Calculated properties

| crystal | system | theory | remark | result |
|---|---|---|---|---|
| YF3(010) with one added YF3 unit | reaction Y* + 3 F* + CH4(g) → YF2(CH3)(g) + HF(g) at the added Y atom (originally bonded to 6 F), 1.66 nm² cell | HSE06-D3(BJ)//r2SCAN+rVV10 | r2SCAN+rVV10 missed its lab check on which materials etch | total reaction energy per atom removed 5.95 eV |
| α-cristobalite SiO2(101) with 4.9 single silanols per nm² | band of the Si-O stretch of OH bonded to Si (mixed with the motion of the slab's own bonds; 3 modes per cell) at the reacting site after the step Ga-O-H* + HfCl4 → Ga-O-HfCl3* + HCl (earlier: GaMe3 binds at O-H and loses Me as CH4, then H2O replaces the grafted group's Me with OH, releasing CH4 (twice)), 1.6 nm² cell | GGA-PBEsol | another conformer than in r2SCAN+rVV10; the product may have lower forms | average length of the stretching bonds 1.636 Å |
| La-P co-doped m-Hf0.5Zr0.5O2 (P21/c), 9.38 cat% La and 9.38 cat% P | stress-free, one quasi-random Hf13Zr13La3P3O64 cell | r2SCAN+rVV10 | not checked against measurements | mean high-frequency relative permittivity 4.47 |
| an extra Ar atom in amorphous WSi2 | in one cell, at the highest saddle of the easiest endless path, with nearby atoms Si 2.39, W 2.39, Si 2.80 Å away, without zero-point energy | r²SCAN | not checked against measurements; a cell of the glass isn't fully settled; the settled glass's own saddles weren't calculated, which makes the barrier unsure; the chain of hops may not join up in DFT; for H in metallic glasses such barriers are mostly above the measured ones; a learned potential made the glass | apparent activation energy of Ar permeation per atom, gas-phase reference 10.41 eV |
| the reaction Ru(EtCp)2* → Ru(cyclo[C(CHCH3)CHCHCHCH])(EtCp)* + H* on Al-terminated RuAl(100) precovered with 6.2 CH3 per nm² | 1.61 nm² cell | harmonic transition-state theory on rev-vdW-DF2 | this method missed its lab check on clean surfaces' barriers; may be too fast, as any rise to the separated fragments isn't counted | log10 of the forward rate constant in s⁻¹ at 200 °C -3.9; log10 of the forward rate constant in s⁻¹ at 300 °C -0.9; log10 of the forward rate constant in s⁻¹ at 400 °C 1.2; log10 of the reactive sticking probability at 300 °C, assuming no blocking by the layer -12.9 |
| V atom inserted into amorphous Ta50C25N25 | relaxed from the largest voids, mean over sites | r²SCAN | this method missed its lab check; a learned potential made the glass; an estimate, as the glass settled further at some sites; the glass settled further at some sites; single hops understate the barrier to diffusion | solution energy at the saddle point of the lowest-barrier hop, relative to bulk V 1.65 eV |
| ZnEt2 adsorbed on InP(100)-(2×2), ending in P dimers with one H each | coverage 0.72 per nm², intact | HSE06-D3//r2SCAN+rVV10 | not checked against measurements | E_slab+ads − E_slab − E_ads,free -0.94 eV |
| bare Rh(111) surface | C atom (bonded to H, 2 C and Ru; C-C 1.49 to 1.50 Å, C-Ru 2.16 Å) of intact adsorbed RuCp2, coverage 1.01 per nm² | r2SCAN ΔSCF on r2SCAN+rVV10 geometries | not checked against measurements; partly dissociated, with a bond stretched by over 18%; at best metastable, as a reacted form is lower | C 1s core-level shift relative to C bonded to H, 2 C and Ru in gas-phase RuCp2 (adsorbate-free surface's work function added) -1.32 eV; initial-state part of the C 1s shift (relative to C bonded to H, 2 C and Ru in gaseous RuCp2, after adding the adsorbate-free surface's work function) 1.22 eV; final-state (screening) part of the C 1s shift (relative to C bonded to H, 2 C and Ru in gaseous RuCp2, after adding the adsorbate-free surface's work function) -2.54 eV |
| 2H-aluminum nitride | Ti_{Al}–Y_{Al} complex, charge -1, spin 1, about Cs symmetry, nucleus: Al with 4 N at 1.84 to 1.90 Å, 3.15 Å from the atom with the most spin, mean of 2 alike | DD-PBE0 on HSE06 geometries | the isotropic part lacks core polarization | isotropic component of the aluminum-27 hyperfine interaction 5.99 MHz; ²⁷Al anisotropic hyperfine constant b (A∥ = a + 2b) 0.61 MHz |
| Cl_O in amorphous In-Ga oxide (In:Ga = 1:5) | at an O site originally bonded to Ga at 1.85 Å, Ga at 1.90 Å, Ga at 1.91 Å | HSE06 (relaxed in HSE06) | a learned potential made the glass; not checked against measurements; one site in one model; includes a lasting rearrangement of the glass | transition level ε(+/-) measured down from the CBM -0.48 eV |
| the aqueous oxidation of the Ge-Si bond of GeH(SiH3)2-SiH3 (a cluster model of SiGe) by H2O2 with F⁻ | 3 further explicit waters, etchant at 1 mol/L, its parts already together, a second alternative to the lowest path found, multistep oxidation | r2SCAN-D4/SMD//B3LYP-D4 | this method missed its lab check; ωB97M-V's barriers for Ge and SiGe are far above those from measured etch rates | Gibbs free energy barrier at 25 °C (largest rise from the reactants or any preceding minimum) 71.0 kJ mol⁻¹ |
| gas-phase dissociative electron attachment e⁻ + Ti(NCO)(NMe2)3 → Ti(NMe2)3 + NCO⁻ | - | PBE0-D3(BJ)//ωB97X-D3(BJ) | not checked against measurements | 0 K thermochemical threshold energy 1.49 eV |
| aqueous conversion of [La(H3SiO4)2(H2O)6]⁺ (square antiprismatic, singlet, ligand bound by 2 O, protonated at O ×6) to [La(H3SiO4)2(H2O)4]⁺ (octahedral, singlet, ligand bound by 2 O, protonated at O ×6) | balanced by liquid water; ligand, in any protonation state: silicate | r2SCAN-D4/SMD//B3LYP-D4 with no outer waters | not checked against measurements | Gibbs energy change under standard-state conditions at 25 °C 21.7 kJ mol⁻¹ |
| gaseous TaClBr4 | name: tetrabromochlorotantalum | binary-encounter-Bethe (BEB) theory on G0W0 levels//ωB97X-D3(BJ) | not checked against measurements | maximum of the total ionization cross section σ_ion(E) for electron collisions 24.9 Å²; electron energy at the peak of the ionisation cross section 62 eV |
| W(110) with 0.9 F/nm² on the terrace | etch step *WF5 + *F → WF6(g) (the W is an adatom, and takes F from the terrace), 1.13 nm² cell | transition-state theory on RPBE//r2SCAN+rVV10 | not checked against measurements; a higher saddle may lie on the way; its electronic state is in doubt; the initial surface has a lower form; the path was followed in a higher electronic state; the products lie above the transition state; the saddle may be that of another motion; this method's largest rise lies between other states | lg(k/s⁻¹) for passage over the barrier at 25 °C -13.9; lg(k/s⁻¹) for passage over the barrier at 250 °C -2.4; lg(k/s⁻¹) for passage over the barrier at 600 °C 3.8 |
| interfacial Si dangling bond (O₂Si back-bonds) at the Si(001)/SiO2 interface, structural model 2 | 0.9 Å into the amorphous SiO2 from interface 1, total charge 0, reaction: Si-F + H2O → Si-OH + HF | HSE06 + transition-state theory with a kT/h prefactor | one path at one site in one model; the products have a lower arrangement; not checked against measurements | log10 of the ZPE-corrected reverse rate constant in s⁻¹ at 125 °C 0.2; log10 of the ZPE-corrected reverse rate constant in s⁻¹ at 400 °C 5.6 |